Computed values

With GGA-PBEsol, we obtain for the point defect V_Cu⁰ in tetragonal LaCuAuGe₂ (space group I4̄m2, #119) (25-atom cell, from the pure elements) a formation enthalpy of 0.7 eV. With HSE, we obtain for the point defect V_Y⁰ in rhombohedral YInSe₂ (space group R3̄m, #166) (28-atom cell, from the pure elements) (remark: doubtful: it includes the strain energy of another functional's geometry) a formation enthalpy of 7.2 eV. With GGA-PBEsol, we obtain for the point defect V_La⁰ (site 1 of 3) in orthorhombic CaLa₃Pt₂ (space group Pmc2₁, #26) (24-atom cell, from the pure elements) a formation enthalpy of 1.5 eV. With HSE, we obtain for a neutral Nb-on-Hf antisite in Hf2NbC3 (space group I4/mmm) (30-atom cell, from the pure elements) (remark: doubtful: it includes the strain energy of another functional's geometry) a formation enthalpy of 0.9 eV. Calculations on the point defect V_Se⁰ (site 1 of 6) in trigonal ordered Sn₀.₅Ge₀.₅S₀.₅Se₁.₅ (space group P3m1, #156) (36-atom cell, from the pure elements) with MS-PBEl (remark: doubtful: it includes the strain energy of another functional's geometry) yield a formation enthalpy of 1.0 eV. Calculations on the point defect As_Ru⁰ (next to 2 As and 4 P) in monoclinic RuAsP (space group P2/m, #10) (24-atom cell, from the pure elements) with HSE (remark: doubtful: it includes the strain energy of another functional's geometry) yield a formation enthalpy of 5.3 eV. Calculations on a neutral Ru-on-Al antisite in MgNbRuAl (space group F-43m) (32-atom cell, from the pure elements) with SCAN (remark: doubtful: it includes the strain energy of another functional's geometry) yield a formation enthalpy of 3.8 eV. With HSE06+D3(BJ), we obtain for a neutral Te vacancy (site 1 of 3) in Ga8Te3Se4S (space group Pm) (32-atom cell, from the pure elements) (remark: doubtful: it includes the strain energy of another functional's geometry) a formation enthalpy of 2.9 eV.